Calculated properties

RPBE predicts that S at the Σ11 (113)[1-10] symmetric tilt grain boundary in fcc Cu (one solute atom per 0.85 nm²) (remark: the same calculation in r2SCAN missed its lab check) has a segregation energy from a substitutional site in bulk Cu (negative if bound) (most stable site) of -0.30 eV.
r2SCAN+rVV10 predicts that AlCl3 adsorbed on fluorinated α-Al2O3(0001), with 5.1 terminal F and 5.1 bridging F per nm² (coverage 0.73 per nm², intact) (remark: not checked against measurements) has an adsorption energy (against half a free Al2Cl6 molecule) of -0.88 eV.
r2SCAN+rVV10//rev-vdW-DF2 gives the surface reaction cyclo[C(CHCH3)CHCHCHCH](ads) → cyclo[C(CHCH3)CCHCHCH](ads) + H(ads) on NiSi(111) with mixed Ni/Si termination (remark: the same calculation in rev-vdW-DF2 missed its lab check; the surface itself rearranges) an activation barrier from the adsorbed reactant of 1.52 eV and an energy of the transition state relative to the gas-phase reactant of -1.19 eV.
RPBE on rescaled r2SCAN geometries predicts that a free-standing 0.71 nm thick (110) film of Al (space group Fm-3m) (5 atomic layers) (remark: not checked against measurements) has an excess energy over the bulk crystal (0 K) of 0.255 eV/atom and an excess energy per nominal surface area (0 K) of 0.87 J/m².
HISS predicts that interstitial Si in alpha-quartz SiO2 (space group P3221) (net spin 0 μB at charge +4 and 1 μB at charge +3, in a metastable form at charge +4) (remark: one charge is never the lowest (negative U); an unsure charge correction; such values missed their lab check) has a relaxation energy (charge +4, from the geometry of charge +3) of 3.38 eV and a relaxation energy (charge +3, from the geometry of charge +4) of 3.00 eV.
DFT-PBEsol gives a single Pt adatom on bare GaN(10-10) (unreacted with the surface) (remark: the same calculation in r2SCAN+rVV10 missed its lab check; the program warned about an electronic state) a binding energy against the free atom (positive if bound) of 4.23 eV.
B2GP-PLYP-D3(BJ)//ωB97X-D3(BJ) predicts that dissociative electron capture by gaseous IrHCl3 to give IrCl3 + H⁻ (remark: not checked against measurements) has a thermochemical threshold energy at 0 K of 2.13 eV.
optB88-vdW//r2SCAN+rVV10 predicts that the reaction Hf(NMe2)4 → C8H23HfN4* + H* (by C-H scission; Hf(NMe2)4 = tetrakis(dimethylamido)hafnium) at a full inhibitor layer of butanethiol (bound by BuSH → C4H9* + S* + ½ H2; 2.7 per nm²) on pristine W(110) (1.48 nm² supercell) (remark: not checked against measurements) has a transition-state energy (relative to the separated reactants) of -0.46 eV, an activation barrier (from the adsorbed state) of 0.63 eV, a shift of the transition-state energy by the inhibitor (inhibited less uninhibited surface, each at its best site) of 2.46 eV and a reaction energy (from the separated reactants to the adsorbed products) of -0.81 eV.